[TM] Pt3S2Se2Te2 (C2/m): DOS near E_F (about ±0.4 eV) = 0.262 states/eV per atom